{"compound": "BaGa2SiS6", "space_group": "P1", "method": "r2SCAN+rVV10", "net moment [μB per atom]": 0.00}
{"compound": "YbNiH3", "space_group": "Pm-3m", "method": "r²SCAN", "net moment [μB per atom]": 0.00}
{"compound": "TaVH4", "space_group": "P4/mmm", "method": "r²SCAN", "net moment [μB per atom]": 0.19}
{"compound": "Y2MgCBr4", "space_group": "R-3m", "method": "r2SCAN+rVV10", "net moment [μB per atom]": 0.00}
{"compound": "K2(BH4)Cl", "space_group": "P-4m2", "method": "r2SCAN+rVV10", "net moment [μB per atom]": 0.00}
{"compound": "lutetium tellurate", "space_group": "P42/mnm", "method": "HSE06", "net moment [μB per atom]": 0.00}
{"compound": "potassium iodate", "space_group": "Pna21", "method": "r²SCAN", "net moment [μB per atom]": 0.00}
{"compound": "caesium hydroxide", "space_group": "Cmc21", "method": "r²SCAN", "net moment [μB per atom]": 0.00}
{"compound": "NbSe2Cl2", "space_group": "C2/m", "method": "HSE06", "net moment [μB per atom]": 0.00}
{"compound": "rhenium selenide sulfide", "space_group": "F-43m", "method": "r²SCAN", "net moment [μB per atom]": 0.00}
{"compound": "Y2SI2", "space_group": "R-3m", "method": "r2SCAN+rVV10", "net moment [μB per atom]": 0.00}
{"compound": "ordered K0.25Na0.75S", "space_group": "Pmm2", "method": "r²SCAN", "net moment [μB per atom]": 0.00}
{"compound": "LiGe2N3", "space_group": "Cmc21", "method": "r2SCAN+rVV10", "net moment [μB per atom]": 0.00}
{"compound": "Sc2Au", "space_group": "Pnma", "method": "r²SCAN", "net moment [μB per atom]": 0.00}
{"compound": "Nd14Ti15O39S12", "space_group": "Cmm2", "method": "r²SCAN", "remark": "4f moments left out", "net moment [μB per atom]": 0.00}
{"compound": "RbSrI3", "space_group": "Pnma", "method": "r²SCAN", "net moment [μB per atom]": 0.00}
{"compound": "dizinc stannate", "space_group": "Pbam", "method": "r²SCAN", "net moment [μB per atom]": 0.00}
{"compound": "Fe2VGa", "space_group": "Fm-3m", "method": "r²SCAN", "net moment [μB per atom]": 0.00}
{"compound": "Cs2Na2BeP2", "space_group": "R-3m", "method": "r²SCAN", "net moment [μB per atom]": 0.00}
{"compound": "lead dichloride", "space_group": "P-62m", "method": "r2SCAN+rVV10", "net moment [μB per atom]": 0.00}
{"compound": "Ti3O4F4", "space_group": "P-4m2", "method": "r²SCAN", "net moment [μB per atom]": 0.00}
{"compound": "LaReN2", "space_group": "P4/mmm", "method": "r²SCAN", "net moment [μB per atom]": 0.00}
{"compound": "Nd3CuSnS7", "space_group": "P63", "method": "PBEsol", "remark": "4f moments left out", "net moment [μB per atom]": 0.00}
{"compound": "K2NiF6", "space_group": "Fm-3m", "method": "HSE06", "net moment [μB per atom]": 0.00}
{"compound": "Sc2Cd6SnC", "space_group": "R3m", "method": "r²SCAN", "net moment [μB per atom]": 0.00}
{"compound": "LuCoC", "space_group": "P42/mmc", "method": "r2SCAN+rVV10", "net moment [μB per atom]": 0.06}
{"compound": "Sb2S3", "space_group": "R-3m", "method": "r2SCAN+D4", "net moment [μB per atom]": 0.00}
{"compound": "Li5Sc2TaO8", "space_group": "C2", "method": "r²SCAN", "net moment [μB per atom]": 0.00}
{"compound": "Sc2BiAs", "space_group": "P63/mmc", "method": "r²SCAN", "net moment [μB per atom]": 0.00}
{"compound": "K3Au2(CN)2", "space_group": "C2/m", "method": "r²SCAN", "net moment [μB per atom]": 0.00}
{"compound": "Ca2GaH2", "space_group": "I4/mmm", "method": "r2SCAN+rVV10", "remark": "the magnetic order is undecided", "net moment [μB per atom]": 0.20}
{"compound": "BaZn2P2", "space_group": "P-3m1", "method": "r²SCAN", "net moment [μB per atom]": 0.00}